Simulation summary

According to HSE06 ΔSCF on r2SCAN+rVV10 geometries, an O atom (in C6H19N3OTa; bonded to H and Ta) of the adsorbed product of the step O-Ta(NMe2)4* + H2O → O-Ta(NMe2)3(OH)* + HNMe2 (earlier: Ta(NMe2)5 binds at O-H and loses NMe2 as HNMe2) on amorphous InGaZnO4 with 6.9 OH per nm² (coverage 0.86 per nm²) (remark: its lab check passed, but had no case like this; one small patch, and a learned potential made the glass; the surface is metastable, as it has a lower form; the product may have lower forms) has an O 1s binding energy (referenced to the vacuum level of the adsorbate-free surface, calibrated to one measured line) of 536.27 eV and an O 1s CLS relative to the substrate component of 1.74 eV.
According to RPBE//r2SCAN+rVV10, the reaction N2H4(g) + C2H5* → N2H3* + C2H6(g) (exchange with a surface group; the molecule's H atom bonds to the surface group's C atom, and the rest of the molecule stays on the surface) at a surface Ga atom on otherwise clean GaN(11-20) (a neighbouring N bears H, 1.14 nm² cell) (remark: not checked against measurements) has an activation barrier from the adsorbed state of 1.72 eV, a ΔE‡ measured from the infinitely separated reactants of 0.68 eV and a reverse barrier from the adsorbed products of 0.72 eV.
According to r2SCAN+rVV10, GeH4 on Si0.5Ge0.5(100) with mixed Si–Ge dimers, OH on the Si end and H on the Ge end, on alternate sides of the row (molecular adsorbate, areal density 0.82 nm⁻²) (remark: not checked against measurements; one random arrangement of the alloy) has an adsorbate binding energy E_b (more negative = stronger binding) of -0.27 eV.
At the harmonic transition-state theory on r2SCAN+rVV10//rev-vdW-DF2 level, dissociation of adsorbed O2 into 2 adsorbed O on Rh(111) precovered with 1.3 hexafluoroacetylacetonate per nm² (1.57 nm² cell, hfac: hexafluoroacetylacetonate) (remark: the same calculation in rev-vdW-DF2 missed its lab check on clean surfaces' barriers; the slab's lower magnetic state isn't used) shows a decadic logarithm of the forward rate coefficient in s⁻¹ at 200 °C of 10.9, a decadic logarithm of the forward rate coefficient in s⁻¹ at 300 °C of 11.2, a decadic logarithm of the forward rate coefficient in s⁻¹ at 400 °C of 11.5 and a log10(k_rev/s⁻¹) at 300 °C, per site at unit coverages of -12.8.
According to G0W0@ωB97X-D3(BJ)//ωB97X-D3(BJ), gaseous Co(CO)(NO)(py) (name: carbonyl(nitrosyl)(pyridine)cobalt) (remark: not checked against measurements; spin-contaminated) has a binding energy of occupied level 7 counted down from the HOMO, degenerate levels counted once of 8.2 eV, a binding energy of occupied level 8 counted down from the HOMO, degenerate levels counted once of 8.2 eV, a binding energy of occupied level 9 counted down from the HOMO, degenerate levels counted once of 8.5 eV, a binding energy of occupied level 10 counted down from the HOMO, degenerate levels counted once of 9.3 eV, a binding energy of occupied level 11 counted down from the HOMO, degenerate levels counted once of 10.7 eV and a binding energy of occupied level 12 counted down from the HOMO, degenerate levels counted once of 11.6 eV.
According to optB86b-vdW on r2SCAN geometries, Au migration by the vacancy mechanism in Ti2CN (space group I41/amd) (an ordered alloy, on Ti's site, paired with a vacancy of Ti) (remark: not checked against measurements; activation energies built on it missed their lab check) has an E_m along [010] of 3.15 eV, an upper bound on the migration barrier for three-dimensional diffusion of 3.40 eV and a maximum saddle-point energy of the dopant-moving jumps, with the lowest dopant–vacancy pair as zero of 1.77 eV.
According to HSE06, interstitial Ar in 1T-HfS2 (space group P-3m1) (with the pure elements as reservoirs) (remark: a lower state may be missing; not checked against measurements) has an E_form (E_F at midgap) of 3.25 eV, a favored charge state for the Fermi level at the gap center of 0.00 e and a defect formation energy at the valence band maximum (q = 0) of 3.25 eV.
At the DD-RSH-CAM level, the iron interstitial in trigonal tellurium (remark: this charge state isn't settled) shows a nearest-neighbour Fe–Te distance, charge state +2 of 2.74 Å.
At the r2SCAN level, the hydrogen–titanium complex (H_i–Ti_Hf) in monoclinic hafnium(IV) oxide (space group #14) (spin magnetic moments of 0 and 1 μB in charge states +1 and 0, respectively, metastable in charge state +1) (remark: this method missed its lab check) shows an E(+/0) - E_VBM of 2.88 eV and an E_CBM - E(+/0) of 1.71 eV.
According to r2SCAN, an O atom (bonded to 2 In and 1 Ga; 3.22 Å from the defect) at an O vacancy with one H 2.9 Å away (charge -1; as H on metal; the missing O was bonded to 2 In, 1 Ga and 1 Zn; the metals nearest to the vacant site are Ga at 1.6 Å, In at 1.9 Å, Zn at 2.3 Å, In at 2.3 Å and Zn at 3.0 Å) in amorphous phase of In-Ga-Zn-O with 2:1:1 cation stoichiometry (remark: such values missed their lab check; a learned potential made the glass; it may ionize in a larger cell; metals trap two of the electrons, and in HSE06 such forms are almost never as stable as charge +1) has a ¹⁷O NMR quadrupolar coupling parameter C_Q of 4.90 MHz and an electric field gradient asymmetry parameter of 0.80.
According to r2SCAN+rVV10, the band of the antisymmetric Si-C stretch of CH3 bonded to Si (mixed with the rock of CH3 bonded to Si; 2 modes per cell) at the reacting site after the step SiMe3(NMe2) → SiMe3* + NMe2* on pristine α-Al2O3(0001) (lateral cell size 1.4 nm²) (remark: such values missed their lab check in r2SCAN+rVV10; other bonds also changed, which the equation doesn't show; the product may have lower forms) has a position of the band's lowest-lying mode in the harmonic approximation of 678 cm⁻¹ and a position of the band's highest-lying mode in the harmonic approximation of 702 cm⁻¹.
According to optB88-vdW//rev-vdW-DF2, the reaction Al(CH2CHCH2)(C2H5)2* → Al(C2H5)2* + CH2CHCH2* on Al-terminated Ni2Al3(10-11) (remark: this method puts whole depositions too far uphill) has a reaction energy at infinite separation of the adsorbed species of -0.41 eV.
According to HSE06, Ba on Mg's site in MgZnSe2 (space group P-4m2) (an ordered alloy) (remark: this charge state isn't settled) has a nearest-neighbour Ba–Se distance, charge state +1 of 2.94 Å, a magnitude of the Ba displacement from its lattice site for defect charge +1 of 0.82 Å, a nearest-neighbour Ba–Se distance, charge state 0 of 2.99 Å and a magnitude of the Ba displacement from its lattice site for defect charge 0 of 0.03 Å.
At the HSE06 on r2SCAN geometries level, an O atom (bonded to 1 In, 1 Ga and 1 Zn; 3.33 Å from the defect) at an O vacancy (charge 0; the missing O was bonded to 1 In and 2 Ga; nearest metals Ga at 1.8 Å, In at 1.8 Å, Ga at 2.8 Å, Ga at 3.3 Å and Zn at 3.3 Å) in amorphous phase of In-Ga-Zn-O with 1:3:2 cation stoichiometry (remark: such values missed their lab check; a learned potential made the glass) shows a ¹⁷O NMR quadrupolar coupling parameter C_Q of 5.49 MHz.
According to r2SCAN, an O atom (bonded to 3 In and 1 Zn; 2.95 Å from the defect) at an O vacancy holding two H (charge 0; as two H on metals; the missing O was bonded to 2 In and 1 Zn; nearest metals Zn at 2.0 Å, In at 2.2 Å, In at 2.5 Å, Zn at 2.7 Å and In at 3.5 Å) in indium zinc oxide (amorphous, 5 In per 1 Zn) (remark: such values missed their lab check; a learned potential made the glass; includes a lasting rearrangement of the glass) has a ¹⁷O NMR quadrupolar coupling parameter C_Q of -3.16 MHz and an electric field gradient asymmetry parameter of 0.53.
At the HSE06 on r2SCAN geometries level, an O atom (bonded to 1 In and 3 Zn; 3.26 Å from the defect) at an O vacancy (charge +2; the missing O was bonded to 2 In and 2 Zn; nearest metals In at 2.4 Å, In at 2.4 Å, Zn at 2.5 Å, Zn at 2.5 Å and Zn at 2.8 Å) in indium zinc oxide (amorphous, 1 In per 2 Zn) (remark: such values missed their lab check; a learned potential made the glass; includes a lasting rearrangement of the glass) shows a ¹⁷O NMR quadrupolar coupling parameter C_Q of 2.91 MHz.
According to LAK on r2SCAN geometries, an O atom (of a hydroxyl; neighbours Ga at 1.85 Å (which has 4 O), In at 2.15 Å (6 O); H at 0.974 Å; 0.97 Å from the defect) at interstitial H (charge +1; as a hydroxyl; nearest metals Ga at 2.4 Å, In at 2.6 Å, In at 2.7 Å, In at 3.0 Å and Ga at 3.1 Å) in indium gallium oxide (amorphous, 1 In per 2 Ga) (remark: such values missed their lab check; a learned potential made the glass; the sign means little, as η is near 1) has a ¹⁷O NMR quadrupolar coupling parameter C_Q of -7.01 MHz and an electric field gradient asymmetry parameter of 0.95.
According to HSE06 ΔSCF on r2SCAN geometries, a Ga atom (neighbours O at 1.86, 1.89 and 1.93 Å; H at 1.53 Å; nearest metal Ga at 3.12 Å; 1.53 Å from the defect) at interstitial H (charge -1; as H on metal; nearest metals Ga at 1.5 Å, Ga at 2.7 Å, Ga at 2.8 Å, Ga at 2.9 Å and Ga at 3.1 Å) in indium gallium oxide (amorphous, 1 In per 5 Ga) (remark: not checked against measurements; a learned potential made the glass; usually not the lowest form at this charge; without the cell's charged background, about 0.2 eV higher per unit of positive charge) has a ΔE_B(Ga 2p) with respect to the pristine-film Ga average of -0.22 eV.
At the r2SCAN-D4//ωB97X-D3(BJ) level, the gas-phase addition pathway from WOF4 + N2H4 to W(NH2NH)(OH)F4 (remark: not checked against measurements) shows a heat of reaction ΔH at 298 K of -44.6 kJ/mol.
According to r2SCAN ΔSCF on r2SCAN+rVV10 geometries, a Cl atom (in C2H6ClSi; bonded to Si, and to Ti of the surface) of reacted SiMe2Cl2 (split into C2H6ClSi (on Si and Ti) and Cl (on Ti)) on bare C54-TiSi2(001) (coverage 0.64 per nm²) (remark: not checked against measurements; the thin slab distorts; the surface is metastable, as it has a lower form; other products may be lower) has a core-level Cl 2p3/2 binding-energy shift (relative to Cl bonded to Si in gaseous SiMe2Cl2, after adding the adsorbate-free surface's work function) of -1.98 eV, an initial-state part of the Cl 2p3/2 shift (relative to Cl bonded to Si in gaseous SiMe2Cl2, after adding the adsorbate-free surface's work function) of 0.59 eV and a final-state (screening) part of the Cl 2p3/2 shift (relative to Cl bonded to Si in gaseous SiMe2Cl2, after adding the adsorbate-free surface's work function) of -2.57 eV.
According to HSE06-D3(BJ)//r2SCAN+rVV10, the reaction Cl* → Cl(g) (desorption of a radical) at a surface Ga atom on otherwise bare GaP(001)-(2×4) with surface heterodimers (with a bare neighbouring P atom, 2.36 nm² surface cell) (remark: not checked against measurements) has an energy cost of desorption of 2.74 eV.
According to HSE06, interstitial P in GeSi3 (space group P-4m2) (an ordered alloy) (remark: a lower state may be missing; a charge may not be stable; this method missed its lab check on levels) has a zero-phonon line energy E_ZPL for capture of a hole by the defect with charge 0 of 0.46 eV.
According to r2SCAN, boron-site indium in tantalum diboride (TaB2) (space group #191) (remark: not checked against measurements; the ideal crystal is unstable in this method) has a solution energy of In relative to bulk In and bulk B of 8.16 eV.
According to RPBE//rev-vdW-DF2, atomic H on Cp-precovered Mo(321) (2.4 Cp/nm²) (simulation cell of 1.67 nm² in the surface plane) (remark: the same calculation in rev-vdW-DF2 missed its lab check on clean surfaces; the layer has a lower arrangement that the search missed) has an energy of formation from H2(g) of -0.53 eV.